DFT results

| Crystal | Symmetry | System | Functional | Remark | Result |
|---|---|---|---|---|---|
| a-InGaZnO (In:Ga:Zn = 4:2:3) | - | O atom (bonded to 1 In, 1 Ga and 2 Zn; 2.97 Å from the defect) at an O vacancy (charge +2; the missing O was bonded to 3 In; nearest metals In at 2.3 Å, In at 2.4 Å, In at 2.7 Å, Ga at 3.0 Å and Zn at 3.1 Å) | r2SCAN | not checked against measurements; a learned potential made the glass; includes a lasting rearrangement of the glass; without the cell's charged background, about 0.2 eV higher per unit of positive charge; with the core hole its sign may differ | ΔE$_{B}$(O 1s, initial state) with respect to the pristine-film O average 0.05 eV; ΔE$_{B}$(O 1s, initial state) with respect to the same site in the defect-free cell 0.35 eV |
| gas-phase dissociation SiMe3(NHSiMe3) → SiMe3 + NHSiMe3 | - | - | CCSD(T)//ωB97X-D3(BJ) | not checked against measurements | bond dissociation energy (BDE) at 0 K 5.01 eV |
| elementary step MoO$_{2}$Cl* + * → MoOCl* + O* on Mo$_{3}$Si(110) with Si termination | - | - | RPBE//rev-vdW-DF2 | the barrier may be far too high, as the path may not begin at the reactant's lowest pose | reaction barrier measured from the adsorbed reactant 0.99 eV |
| clean (111) facet of Pt | - | reaction HfCp2Me2 → Hf(C5H5)Me2* + C5H5* (HfCp2Me2 = bis(cyclopentadienyl)dimethylhafnium), A = 1.07 nm², P = 10 Pa | transition-state theory on r2SCAN+rVV10 | this method missed its lab check on sticking probabilities; a higher saddle may lie on the way; a lower, reacted state exists; its electronic state is in doubt | log10 of the prefactor of the reaction from the adsorbed state in s⁻¹ at 250 °C 12.6; log10 of the first-order rate constant for reaction of the adsorbed species, in s⁻¹, at 250 °C 12.2 |
| reaction MoHCp(CO)* → MoCp(CO)* + H* on Mo(110) | - | - | harmonic transition-state theory on r2SCAN+rVV10//rev-vdW-DF2 | the same calculation in rev-vdW-DF2 missed its lab check on barriers; close to its periodic image, so may depend on the cell's size | log10 of the reverse rate coefficient in s⁻¹ per surface site at 300 °C, for unit coverages of the reacting species 10.1 |
| a-SiO$_{2}$ after densification | - | one Cl2 molecule | r2SCAN+rVV10 | not checked against measurements; the glass is a bond-switching model; for the intact gas, which may also react with the glass | binding energy at the deepest site in the host (free gas as zero, negative if bound, median across 5 cells) 0.22 eV; ZPE-corrected solution energy at the most stable site (relative to the free gas, negative if bound, median of 5 cells) 0.27 eV |
| WI on W(110) | - | - | rev-vdW-DF2 | a pose with a barely broken bond is lower; some starts fell apart, so it may be short-lived | d$_{min}$(W_ads-W_surf) 2.50 Å; tungsten–iodine bond length in the adsorbate 2.64 Å |
| bare amorphous HfO$_{2}$ surface | - | etch step CH2F2(g) → CH2F (on 1 Hf and 1 O) + F (on 1 Hf) (CH2F2 breaking its C-F bond), 1.19 nm² supercell | HSE06-D3(BJ)//r2SCAN+rVV10 | not checked against measurements; one patch of a glass that a learned potential made | reactant adsorption energy before reaction (negative means binding) -0.85 eV; ΔE from the separated reactants to the product -2.96 eV |
| clean (0001) facet of Ru | - | bis(2,4-dimethylpentadienyl)ruthenium adsorbed on a full inhibitor layer of aniline (bound by aniline → C6H6N* + ½ H2; 1.9 per nm²), surface cell area 1.57 nm² | r2SCAN+rVV10 | - | shortest adsorbate–surface H–Ru distance (H of the adsorbate, Ru of the surface) 2.58 Å; height of the precursor Ru atom above the topmost heavy atom of the undisturbed layer 3.0 Å; total Bader charge of the adsorbed molecule -0.03 e |
| interstitial H in amorphous InGaZnO4 (cooled at 3 K/ps) | - | 168-atom sample no. 2 | HISS | a learned potential made the glass; not checked against measurements | (+1/-1) transition level below the conduction band minimum (most stable site for each charge state, hydride only for charge -1) -0.52 eV; energy of the conduction band minimum relative to the (+1/-1) transition level, between each charge state's most favourable site -0.42 eV |
| gas-phase reaction [AlCl2Br]2 → 2 AlCl2Br | - | - | ωB97M-V//PBE0-D3(BJ) | - | dissociation enthalpy (T = 298 K) 126.9 kJ mol⁻¹; Gibbs free energy change of the reaction at 298 K and 1 bar 72 kJ mol⁻¹; Gibbs free energy change of the reaction at 500 K and 1 bar 32 kJ mol⁻¹; Gibbs free energy change of the reaction at 700 K and 1 bar -8 kJ mol⁻¹ |
| amorphous In-Ga-Zn oxide (In:Ga:Zn = 5:1:3) | - | In atom (bonded to 6 O; 3.35 Å from the defect) at interstitial H (charge -1; as H on metal; nearest metals In at 1.9 Å, In at 1.9 Å, In at 2.5 Å, In at 2.8 Å and Zn at 3.3 Å) | LAK on r2SCAN geometries | such values missed their lab check, which had only other elements; a learned potential made the glass; usually not the lowest form at this charge | ¹¹⁵In quadrupolar coupling constant C_Q -181 MHz |
| gaseous SiF(SH) | - | name: fluoro(sulfanyl)silicon | binary-encounter-Bethe (BEB) theory on Hartree-Fock orbitals with an ωB97M-V threshold | not checked against measurements | ionization rate constant K$_{iz}$ for Maxwellian electrons at T$_{e}$ = 2 eV 2.8e-16 m³/s; ionization rate constant K$_{iz}$ for Maxwellian electrons at T$_{e}$ = 3 eV 2.1e-15 m³/s; ionization rate constant K$_{iz}$ for Maxwellian electrons at T$_{e}$ = 5 eV 1.2e-14 m³/s; ionization rate constant K$_{iz}$ for Maxwellian electrons at T$_{e}$ = 10 eV 5.9e-14 m³/s |
| perovskite SrTiO$_{3}$ with 4 Ti replaced by Zr in a supercell of 8 formula units | - | disorder modeled by one SQS, zero external stress, Cc space group, a ≤ b ≤ c in pseudocubic notation | PBEsol on r2SCAN+rVV10 geometries | this method missed its lab check | ion-clamped dielectric constant in the a direction 5.23; ion-clamped dielectric constant along b 5.19; ε$_{∞}$ (E ∥ c) 5.19 |
| AlClF$_{2}$* on Al/Ni-terminated NiAl(110) | - | - | rev-vdW-DF2 | this method missed its lab check on binding energies | harmonic Gibbs free energy of adsorption at 10 Pa and 200 °C -0.58 eV; harmonic Gibbs free energy of adsorption at 10 Pa and 300 °C -0.31 eV; harmonic Gibbs free energy of adsorption at 10 Pa and 400 °C -0.05 eV |
| a-InGaZnO (In:Ga:Zn = 1:1:2) | - | O atom (of a hydroxyl; neighbours Zn at 2.03 Å (which has 5 O), Zn at 2.07 Å (4 O), In at 2.48 Å (6 O); H at 0.970 Å; 0.97 Å from the defect) at interstitial H (charge -1; as a hydroxyl; nearest metals Zn at 2.4 Å, Zn at 2.5 Å, Zn at 2.6 Å, In at 2.8 Å and Zn at 3.1 Å) | HSE06 on r2SCAN geometries | such values missed their lab check; a learned potential made the glass; it may ionize in a larger cell; metals trap two of the electrons, and in HSE06 such forms are almost never as stable as charge +1 | ¹⁷O quadrupolar coupling constant C_Q -6.33 MHz; asymmetry η$_{Q}$ of the quadrupole coupling tensor 0.39 |
| α-Al$_{2}$O$_{3}$ | No. 167 | Ru$_{\mathrm{i}}$ center, spin state with total moment 1 μB for defect charge +3 and 0 μB for defect charge +2, metastable form of the defect at charge +2 | r2SCAN | - | configuration coordinate displacement ΔQ for the +3/+2 transition 0.99 amu^½ Å; largest atom displacement on changing charge state, +3/+2 0.07 Å |
| isolated neutral Si–Fe atom pair | - | energetically most favorable electronic state identified | scalar-relativistic r2SCAN | - | highest occupied molecular orbital energy at a separation of 1.8 Å -4.42 eV; highest occupied molecular orbital energy at a separation of 2 Å -4.53 eV |
| P on Se's site in free-standing monolayer 2H-WSe2 | - | - | rev-vdW-DF2 | such values missed their lab check | E(−/0) - E$_{VBM}$ 0.39 eV; E$_{CBM}$ - E(−/0) 1.21 eV; absolute (0/-1) transition level (vacuum level = 0) -4.93 eV |
| Hf(N(CH3)2)3(NH3) adsorbed on Hf/N-terminated HfN(100) | - | - | rev-vdW-DF2 | the program warned about an electronic state | hafnium–hydrogen bond length in the adsorbate 2.29 Å; carbon–hydrogen bond length in the adsorbate 1.15 Å |
| gas-phase reaction TaO(NEt2)3 → TaO(NEt2)2 + NEt2 | - | - | PBE0-D3(BJ) | not checked against measurements | BDE_298 370.0 kJ mol⁻¹; entropy of reaction at 298 K and 1 bar 217 J/(mol K) |
| gas-phase dissociative electron attachment e⁻ + CF3COMe → CF3 + CH3CO⁻ | - | parent molecule: 1,1,1-trifluoroacetone | ωB97M-V//ωB97X-D3(BJ) | not checked against measurements | thermochemical onset at 0 K 3.25 eV |
| adsorbed SiI$_{3}$CH$_{3}$ on Si-terminated tetragonal WSi$_{2}$(112) | - | - | optB88-vdW//rev-vdW-DF2 | the same calculation in rev-vdW-DF2 missed its lab check | energy of adsorption (negative = exothermic) -0.89 eV; formation energy with CH$_{4}$(g), SiH$_{4}$(g), HI(g) and H$_{2}$(g) as reference species -2.90 eV |
| La$_{3}$Ni$_{3}$Zn | No. 63 | structure optimized with r2SCAN, axes chosen so that c > b > a | HSE06 + Boltzmann transport with a constant relaxation time | the same calculation in r2SCAN missed its lab check on Hall coefficients for a constant mean free path; a component's sign depends on the scattering that is assumed | low-field ordinary Hall constant at 295 K for a field applied along the a direction (positive if hole-like) -2.69 ×10⁻¹⁰ m³/C; ordinary low-field Hall coefficient R$_{H}$ for B ∥ b at 295 K (negative for electrons) -2.16 ×10⁻¹⁰ m³/C; low-field ordinary Hall coefficient R$_{H}$ at 295 K for B ∥ c -2.39 ×10⁻¹⁰ m³/C; direction-averaged ordinary low-field Hall coefficient R$_{H}$ at 295 K (negative for electrons) -2.41 ×10⁻¹⁰ m³/C |